Simulation summary

| formula | symmetry | method | density of states within about 0.2 eV of the Fermi level [states/eV per atom] |
|---|---|---|---|
| SrYPb₄ | I-4m2 | hybrid DFT (HSE06) | 0.556 |